N substituting for O neighboring Cl substituting for O in monoclinic ZrO2 (charge +3, spin 1/2, on the O site with 3 Zr at a mean 2.09 Å and the O site with 3 Zr at a mean 2.09 Å, about C1 symmetry, nucleus: Zr with 7 O at 2.03 to 2.28 Å, 3.1 Å from the atom with the most spin) was studied in HSE06 (remark: the isotropic part lacks core polarization), where its anisotropic component (A∥ − A_iso)/2 of the ⁹¹Zr hyperfine tensor equals -3.00 MHz.
Within HSE06, Al on Zr's site next to F on O's site in HfZrO4 [Pc] (polar orthorhombic phase, Hf and Zr in alternate (001) planes, charge +1, spin 1/2, on the O site with 2 Hf and 1 Zr at a mean 2.11 Å, about C1 symmetry, nucleus: Zr with 7 O at 2.08 to 2.26 Å, 3.6 Å from the atom with the most spin) (remark: a lower, rearranged state exists; the isotropic part lacks core polarization) is found to have an anisotropic component (A∥ − A_iso)/2 of the ⁹¹Zr hyperfine tensor of -0.31 MHz.
Within r2SCAN on HSE06 geometries, an O-site vacancy neighboring Al substituting for Si in ZrSiO4 [I4_1/amd, no. 141] (charge 0, spin 1/2, about Cs symmetry, nucleus: Zr with 7 O at 2.09 to 2.23 Å, 3.07 Å from the atom with the most spin) (remark: the isotropic part lacks core polarization; in a test radical the isotropic part was over 25% off the all-electron value) is found to have an anisotropic component (A∥ − A_iso)/2 of the ⁹¹Zr hyperfine tensor of -6.08 MHz.
Zr substituting for Hf neighboring C substituting for O in o-HfO2 [Pca2_1, no. 29] (charge -1, spin 1/2, on the O site with 4 Hf at a mean 2.18 Å, about C1 symmetry, nucleus: Zr with 6 O at 2.05 to 2.29 Å and 1 C at 2.19 Å, part of the defect, 2.19 Å from the atom with the most spin) was studied in DD-PBE0 on HSE06 geometries (remark: this charge is never the stable one; the electron may be partly the host's own; the isotropic part lacks core polarization), where its anisotropic component (A∥ − A_iso)/2 of the ⁹¹Zr hyperfine tensor equals -8.72 MHz.
Within r2SCAN on HSE06 geometries, Zr substituting for Al neighboring Si substituting for Al in α-Al2O3 [R-3c, no. 167] (charge +1, spin 1/2, about C1 symmetry, nucleus: Zr with 6 O at 1.99 to 2.19 Å, part of the defect and with the most spin) (remark: hardly checked against measurements for such a metal; this charge is never the stable one; the orbital term is left out, and may be large; the isotropic part lacks core polarization; in a test radical the isotropic part was over 25% off the all-electron value) is found to have an anisotropic component (A∥ − A_iso)/2 of the ⁹¹Zr hyperfine tensor of 24.6 MHz.
An O-site vacancy neighboring Zr substituting for Y in cubic Y2O3 [Ia-3, no. 206] (charge 0, spin 1/2, on the Y site with 6 O at a mean 2.28 Å, about C1 symmetry, nucleus: Zr with 5 O at 2.08 to 2.32 Å, part of the defect and with the most spin) was studied in r2SCAN on HSE06 geometries (remark: the isotropic part lacks core polarization; in a test radical the isotropic part was over 25% off the all-electron value), where its anisotropic component (A∥ − A_iso)/2 of the ⁹¹Zr hyperfine tensor equals -5.82 MHz.
Zr substituting for La neighboring Hf substituting for La in hexagonal La2O3 [P-3m1, no. 164] (charge +1, spin 1/2, about Cs symmetry, nucleus: Zr with 5 O at 2.05 to 2.16 Å, part of the defect and with the most spin) was studied in r2SCAN on HSE06 geometries (remark: this charge is never the stable one; the isotropic part lacks core polarization; in a test radical the isotropic part was over 25% off the all-electron value), where its anisotropic component (A∥ − A_iso)/2 of the ⁹¹Zr hyperfine tensor equals -6.73 MHz.
Zr substituting for Al neighboring B substituting for Al in AlN (charge 0, spin 1/2, about C1 symmetry, nucleus: Zr with 5 N at 2.08 to 2.77 Å, part of the defect and with the most spin) was studied in DD-PBE0 on HSE06 geometries (remark: hardly checked against measurements for such a metal; the orbital term is left out, and may be large; the isotropic part lacks core polarization), where its anisotropic component (A∥ − A_iso)/2 of the ⁹¹Zr hyperfine tensor equals -14.4 MHz.